With r²SCAN, we obtain for the (001) surface of TiAl2 (space group Cmcm) (7.5 Å film) a DOS within ~0.2 eV of EF of 0.703 states/eV per atom.
Calculations on the (001) surface of diamond cubic Si (space group Fd-3m) (5.4 Å film, hydrogen-capped) with r²SCAN yield a γ (relative to bulk and molecular H2) of 0.510 J m-2.